Calculated properties

PBEsol gives a Janus monolayer of SnS-type SiGeSe₂ with the SiSe half above and the GeSe half below (in a form with no polar shift, on the polar form's lattice) (remark: not checked against measurements; the gap closes, so it's sensitive to the k-mesh) an energy relative to the polar phase of 61.94 meV per 4-atom cell.